First-principles data

According to PBEsol, Mg on Al's site in Al3Nb [I4/mmm] (the 2b Al site, D022 structure) (remark: not checked against measurements) has a formation energy relative to the most stable Mg site in the extreme Al-rich limit, where a native defect has zero formation energy of 1.15 eV, a formation energy relative to the most stable Mg site in the extreme Nb-rich limit, where a native defect has zero formation energy of 0.00 eV and an E_f − E_f,min for Mg sites at mid-range chemical potentials of 0.00 eV.